1. trigonal ordered In0.5Ga0.5As [P3m1, No. 156]: DFT (PBE) a-axis lattice constant 4.210 Å, c-axis lattice parameter 6.954 Å, density 5.201 g/cc, average nearest-neighbor distance ⟨dNN⟩ 2.543 Å, shortest Ga–X distance (X any atom) 2.496 Å
2. Pb3SnTe4 [P4/mmm], -2.4% biaxial strain in the (001) plane: DFT (PBE) a-axis lattice constant 4.503 Å, c-axis lattice parameter 13.11 Å, density 7.812 g/cc, average nearest-neighbor distance ⟨dNN⟩ 3.184 Å, distance from tin to the closest atom in its first coordination shell 3.184 Å, longest Sn bond length in the first coordination shell 3.228 Å
3. BaHg2As2 [I4/mmm], -2.4% uniaxial strain along [110]: DFT (PBEsol) a-axis lattice constant 4.492 Å, c-axis lattice parameter 12.50 Å, density 9.065 g/cc, average nearest-neighbor distance ⟨dNN⟩ 2.898 Å, distance from mercury to the closest atom in its first coordination shell 2.873 Å, longest Hg bond length in the first coordination shell 3.217 Å
4. orthorhombic AlGaYN3 [Imm2, No. 44], +1.6% equibiaxial strain in (001): DFT (PBEsol) a-axis lattice constant 3.125 Å, unit-cell parameter b 4.660 Å, c-axis lattice parameter 9.173 Å, density 5.660 g/cc, average nearest-neighbor distance ⟨dNN⟩ 2.099 Å, distance from yttrium to the closest atom in its first coordination shell 2.309 Å
5. PtNi3Cu2Al4 [P3m1]: DFT (PBEsol) a-axis lattice constant 4.000 Å, c-axis lattice parameter 9.805 Å, density 7.410 g/cc, average nearest-neighbor distance ⟨dNN⟩ 2.386 Å
6. rhombohedral Zr3HfC3N [R3m, No. 160], +1.6% equibiaxial strain in (0001): DFT (r2SCAN) a-axis lattice constant 3.354 Å, c-axis lattice parameter 32.02 Å, density 8.022 g/cc, average nearest-neighbor distance ⟨dNN⟩ 2.325 Å, distance from nitrogen to the closest atom in its first coordination shell 2.371 Å, longest N bond length in the first coordination shell 2.375 Å
7. tetragonal Ni2ScLu2 [P4/mbm, No. 127]: DFT (PBE) a-axis lattice constant 7.121 Å, c-axis lattice parameter 3.864 Å
8. orthorhombic CaGa2S4 (calcium gallium sulfide) [Cccm, No. 66], [100] axis strained uniaxially by -1.5%: DFT (PBEsol) a-axis lattice constant 5.880 Å, unit-cell parameter b 10.02 Å, c-axis lattice parameter 10.07 Å, density 3.448 g/cc, average nearest-neighbor distance ⟨dNN⟩ 2.361 Å, distance from calcium to the closest atom in its first coordination shell 2.950 Å
9. Zn2SSe [P-4m2]: DFT (PBE) a-axis lattice constant 3.956 Å, c-axis lattice parameter 11.16 Å, density 4.596 g/cc, average nearest-neighbor distance ⟨dNN⟩ 2.410 Å
10. HfSn3S3Se5 [Pm], -0.75% biaxial strain in the (001) plane: PBE+D3(BJ) a-axis lattice constant 6.495 Å, unit-cell parameter b 3.710 Å, c-axis lattice parameter 12.03 Å, density 5.876 g/cc, average nearest-neighbor distance ⟨dNN⟩ 2.616 Å, distance from selenium to the closest atom in its first coordination shell 2.672 Å
11. trigonal Ga2ScYO6 [P-3m1, No. 164]: DFT (r2SCAN) a-axis lattice constant 3.404 Å, c-axis lattice parameter 11.70 Å, density 5.226 g/cc, average nearest-neighbor distance ⟨dNN⟩ 1.985 Å, distance from gallium to the closest atom in its first coordination shell 1.914 Å, longest Ga bond length in the first coordination shell 1.965 Å
12. RbNaLi2Cl6 [P4/mmm], at 4.5 GPa: DFT (PBEsol) a-axis lattice constant 4.623 Å, c-axis lattice parameter 9.183 Å, density 2.835 g/cc, average nearest-neighbor distance ⟨dNN⟩ 2.478 Å